First-principles data

Task: estimate the r2SCAN result for Pd$_{5}$RuGeSi$_{2}$ (space group Amm2).
Answer: near-Fermi-level density of states (DOS, window half-width ≈ 0.2 eV) 0.431 states/eV per atom

Q: What does PBEsol+SOC give for the Al$_{2}$ZnY$_{8}$(100) surface (space group C2/m) (thickness t = 8.8 Å)?
A: The near-Fermi-level density of states (DOS, window half-width ≈ 0.2 eV) is 1.232 states/eV per atom.

Task: estimate the r²SCAN+rVV10 result for the (101) surface of La5Cu4Zn (space group P4/mmm) (3.5 Å film).
Answer: near-Fermi-level density of states (DOS, window half-width ≈ 0.2 eV) 1.157 states/eV per atom

Q: What does r2SCAN give for the Ga$_{4}$Ta$_{2}$Sc(101) surface (space group I4/mmm) (thickness t = 4.2 Å)?
A: The near-Fermi-level density of states (DOS, window half-width ≈ 0.2 eV) is 0.822 states/eV per atom.

Task: estimate the r2SCAN result for a (010) surface slab of AgNiSe$_{3}$ (~12 Å thick, indexed on the ordered crystal's axes, outermost Se replaced by S).
Answer: near-Fermi-level density of states (DOS, window half-width ≈ 0.2 eV) 0.446 states/eV per atom, near-E$_{F}$ spin polarization 2.90 % and largest single-site spin moment (m$_{max}$) 1.085 μ_B

Task: estimate the LDA result for body-centered cubic gold.
Answer: near-Fermi-level density of states (DOS, window half-width ≈ 0.2 eV) 0.286 states/eV per atom and average band velocity magnitude at E$_{F}$ 13.81 10⁵ m/s

Task: estimate the r2SCAN result for Ag$_{2}$RhMg$_{6}$ (space group P$\bar{3}$m1).
Answer: near-Fermi-level density of states (DOS, window half-width ≈ 0.2 eV) 0.363 states/eV per atom

Q: What does r2SCAN give for the (110) surface of Ta5VMo4 (space group P4/mmm) (9.0 Å film)?
A: The near-Fermi-level density of states (DOS, window half-width ≈ 0.2 eV) is 0.880 states/eV per atom.

Task: estimate the r²SCAN-L result for Fe$_{2}$VSc (space group P4/mmm).
Answer: near-Fermi-level density of states (DOS, window half-width ≈ 0.2 eV) 0.540 states/eV per atom

Task: estimate the HSE12s result for the (100) surface of MnFe7 (space group Cmmm) (6.9 Å film).
Answer: near-Fermi-level density of states (DOS, window half-width ≈ 0.2 eV) 0.264 states/eV per atom, near-E$_{F}$ spin polarization -10.26 % and largest single-site spin moment (m$_{max}$) 4.241 μ_B

Task: estimate the r2SCAN result for a (100) surface slab of Al$_{4}$YMg (~9 Å thick ({11-20} of the parent hexagonal lattice)).
Answer: near-Fermi-level density of states (DOS, window half-width ≈ 0.2 eV) 0.464 states/eV per atom

Task: estimate the PBEsol result for the Zn$_{2}$Rh$_{5}$Ti(100) surface (space group I4/mmm) (thickness t = 7.8 Å).
Answer: near-Fermi-level density of states (DOS, window half-width ≈ 0.2 eV) 0.809 states/eV per atom

Q: What does SG4 give for the (100) surface of Au2Cu2Sn (space group P4/mbm) (6.9 Å film) (remark: doubtful)?
A: The near-Fermi-level density of states (DOS, window half-width ≈ 0.2 eV) is 0.384 states/eV per atom.

Task: estimate the r²SCAN+SOC result for the RuSrSi$_{3}$(100) surface (space group I4mm) (thickness t = 6.3 Å).
Answer: near-Fermi-level density of states (DOS, window half-width ≈ 0.2 eV) 0.477 states/eV per atom

Task: estimate the LDA result for the (11-20) surface of Y2CuAs2 (space group P63/mmc) (6.1 Å film).
Answer: near-Fermi-level density of states (DOS, window half-width ≈ 0.2 eV) 0.446 states/eV per atom

Q: What does r2SCAN give for the (100) surface of PtZn3 (space group I4/mmm) (7.6 Å film)?
A: The near-Fermi-level density of states (DOS, window half-width ≈ 0.2 eV) is 0.333 states/eV per atom.